At the r2SCAN level, Sc2S3 (space group C2/c) shows an average volume per atom of 21.3 Å³ per atom.
According to r2SCAN, ScZrCSe (space group P6₃mc) has an average volume per atom of 16.4 Å³ per atom.
According to r2SCAN, HfIrAl₅ (space group P4/mmm) has an average volume per atom of 16.8 Å³ per atom.
At the r2SCAN level, PdRhTe (space group Pnma) shows an average volume per atom of 18.2 Å³ per atom.